Calculations on a regular Al-O bond near the interface of orthorhombic HfO2(100) on amorphous Al2O3 (1.1 Å into the amorphous Al2O3 from interface 1, total charge 0, reaction: Al-O + H2 → Al-H + H-O) with r²SCAN+rVV10 (remark: one path at one site in one model; may include a change elsewhere in the stack; not checked against measurements) yield an initial-state energy, E_IS, with the lone neutral site and H2 in the gas phase as the energy zero of 1.83 eV and a FS energy referenced to the separated reactants, neutral site and gas-phase H2 of 2.07 eV.

Calculations on an O vacancy near the interface of SiO2 on the polar faces of GaN (2.8 Å into the amorphous SiO2 from interface 2, the N face, (000-1), of GaN against SiO2, total charge 0, reaction: Si-Si + H2 → Si-H + H-Si) with r²SCAN (remark: one path at one site in one model; not checked against measurements) yield an initial-state energy, E_IS, with the lone neutral site and H2 in the gas phase as the energy zero of -0.01 eV, a ΔE_TS vs. neutral site + H2(g) of 1.10 eV and a FS energy referenced to the separated reactants, neutral site and gas-phase H2 of -1.68 eV.

Calculations on an O vacancy near the interface of SiO2 on strain-relaxed Si0.25Ge0.75(001) (0.1 Å into the Si0.25Ge0.75 from interface 1, total charge 0, reaction: Si-Si + H2 → Si-H + H-Si) with RPBE (remark: one path at one site in one model; may include a change elsewhere in the stack; the reactants have a lower arrangement; not checked against measurements) yield an initial-state energy, E_IS, with the lone neutral site and H2 in the gas phase as the energy zero of 0.49 eV.

With HISS, we obtain for a-Y2O3/a-SiO2 interface with a nearby oxygen vacancy (1.3 Å into the amorphous Y2O3 from interface 1, total charge 0, reaction: among the atoms of the O vacancy + H2, a step that breaks Y-O, Y-H, Y-O and Y-H and forms Y-H, Y-O, Y-H and Y-H) (remark: one path at one site in one model; an end point may not be fully relaxed; not checked against measurements) an initial-state energy, E_IS, with the lone neutral site and H2 in the gas phase as the energy zero of -2.14 eV.

Calculations on an intact Si-O bond near the interface of amorphous SiO2 on (-201) β-Ga2O3 (1.7 Å into the amorphous SiO2 from interface 1, total charge 0, reaction: Si-O + H2 → Si-H + H-O) with r²SCAN (remark: one path at one site in one model; the bonds that change differ from those named; an end point may not be fully relaxed; the reactants have a lower arrangement; not checked against measurements) yield an initial-state energy, E_IS, with the lone neutral site and H2 in the gas phase as the energy zero of 0.64 eV.

Calculations on an O vacancy near the interface of SiO2 on polar 4H-SiC surfaces (2.6 Å into the amorphous SiO2 from interface 2, the C face, (000-1), of 4H-SiC against SiO2, total charge 0, reaction: Si-Si + H2 → Si-H + H-Si) with HSE06 (remark: one path at one site in one model; not checked against measurements) yield an initial-state energy, E_IS, with the lone neutral site and H2 in the gas phase as the energy zero of 0.07 eV, a ΔE_TS vs. neutral site + H2(g) of 2.11 eV and a FS energy referenced to the separated reactants, neutral site and gas-phase H2 of -1.37 eV.

With RPBE, we obtain for near-interfacial V_O in Si0.75Ge0.25(001)/SiO2/HfO2 (Si0.75Ge0.25 pseudomorphic to Si) (0.3 Å into the Si0.75Ge0.25 from interface 1, the upper (001) face of Si0.75Ge0.25 against SiO2, total charge 0, reaction: Si-Si + H2 → Si-H + H-Si) (remark: one path at one site in one model; not checked against measurements) an initial-state energy, E_IS, with the lone neutral site and H2 in the gas phase as the energy zero of 0.01 eV, a ΔE_TS vs. neutral site + H2(g) of 2.43 eV and a FS energy referenced to the separated reactants, neutral site and gas-phase H2 of 0.96 eV.

With RPBE, we obtain for a regular Hf-O bond near the interface of HfO2 on Ge(001) (1.8 Å into the amorphous HfO2 from interface 1, the upper (001) face of Ge against HfO2, total charge 0, reaction: Hf-O + H2 → Hf-H + H-O) (remark: one path at one site in one model; an end point may not be fully relaxed; not checked against measurements) an initial-state energy, E_IS, with the lone neutral site and H2 in the gas phase as the energy zero of 0.63 eV and a FS energy referenced to the separated reactants, neutral site and gas-phase H2 of 1.55 eV.

With r²SCAN, we obtain for a regular bond between Si and O near the interface of monoclinic HfO2(001) on non-crystalline SiO2 (0.6 Å into the amorphous SiO2 from interface 2, total charge 0, reaction: Si-O + H2 → Si-H + H-O) (remark: one path at one site in one model; the bonds that change differ from those named; not checked against measurements) an initial-state energy, E_IS, with the lone neutral site and H2 in the gas phase as the energy zero of -0.03 eV, a ΔE_TS vs. neutral site + H2(g) of 2.99 eV and a FS energy referenced to the separated reactants, neutral site and gas-phase H2 of 2.11 eV.

Calculations on an O vacancy near the interface of SiO2 on Si-strained Si0.75Ge0.25(110) (0.1 Å into the Si0.75Ge0.25 from interface 1, total charge 0, reaction: Si-Si + H2 → Si-H + H-Si) with HSE06 (remark: one path at one site in one model; not checked against measurements) yield an initial-state energy, E_IS, with the lone neutral site and H2 in the gas phase as the energy zero of 0.12 eV, a ΔE_TS vs. neutral site + H2(g) of 2.36 eV and a FS energy referenced to the separated reactants, neutral site and gas-phase H2 of -0.15 eV.

Calculations on a normal Ge-O bond in the near-interface region of the Al2O3/Ge(001) stack (0.1 Å into the amorphous Al2O3 from interface 1, the upper (001) face of Ge against Al2O3, total charge 0, reaction: Ge-O + H2 → Ge-H + H-O) with r²SCAN+rVV10 (remark: one path at one site in one model; not checked against measurements) yield an initial-state energy, E_IS, with the lone neutral site and H2 in the gas phase as the energy zero of -0.02 eV, a ΔE_TS vs. neutral site + H2(g) of 0.76 eV and a FS energy referenced to the separated reactants, neutral site and gas-phase H2 of 0.20 eV.

Calculations on a regular Al-O bond near the interface of amorphous Al2O3 on monolayer WSe2 (1.8 Å into the amorphous Al2O3 from interface 1, total charge 0, reaction: among the atoms of Al-O + H2, a step that breaks Al-O and H-H and forms Al-H, Al-O and O-H) with RPBE (remark: one path at one site in one model; not checked against measurements) yield an initial-state energy, E_IS, with the lone neutral site and H2 in the gas phase as the energy zero of 1.07 eV and a FS energy referenced to the separated reactants, neutral site and gas-phase H2 of 1.48 eV.

Calculations on a normal Si-N bond in the near-interface region of the Si4O5N2/Si(001) stack (0.9 Å into the Si from interface 1, total charge 0, reaction: Si-N + H2 → Si-H + H-N) with RPBE (remark: one path at one site in one model; not checked against measurements) yield an initial-state energy, E_IS, with the lone neutral site and H2 in the gas phase as the energy zero of 1.89 eV, a ΔE_TS vs. neutral site + H2(g) of 3.20 eV and a FS energy referenced to the separated reactants, neutral site and gas-phase H2 of 1.31 eV.